DFT results

According to r2SCAN meta-GGA, the S primary knock-on atom (PKA) in moly disulfide (2H, bonded to 3 Mo, 150 atoms at 0 K, r2SCAN+rVV10 lattice, kick [0.7 0.3 -1 0.48], 31° off bond, 0.8 Å impact parameter with the S atom 4.4 Å ahead, one run after a 51.4 eV kick) (remark: not checked against measurements) has a stored defect energy after relaxation of 6.17 eV.